DFT results

perovskite BaZrO3 with 1 Ga for Zr and 1 Nb for Zr in 8 formula units, lowest arrangement found, stress-free, space group C2/m; r2SCAN+rVV10 (remark: not checked against measurements; its symmetry isn't settled); ⟨Ga–X⟩ bond length: 2.055 angstrom; shortest bond distance involving gallium: 2.017 angstrom; effective coordination number (ECN) of gallium: 5.7; largest gallium shift from the ideal position: 0.00 angstrom; largest oxygen shift from the ideal position: 0.10 angstrom
perovskite BaTiO3 with 2 La for Ba and 2 Ga for Ti in 8 formula units, one quasi-random cell, stress-free, space group Cm; r2SCAN+rVV10 (remark: not checked against measurements); ⟨Ga–X⟩ bond length: 2.012 angstrom; shortest bond distance involving gallium: 1.980 angstrom; effective coordination number (ECN) of gallium: 6; largest gallium shift from the ideal position: 0.04 angstrom; largest oxygen shift from the ideal position: 0.12 angstrom
monoclinic Hf0.5Zr0.5O2 (P21/c) alloyed with Ga and V at 9.38% and 9.38% of the metal sites, respectively, zero external stress, random alloy modelled by one Hf13Zr13Ga3V3O64 SQS; r2SCAN+rVV10; mean interatomic distance from Ga to its bonded neighbors: 1.948 angstrom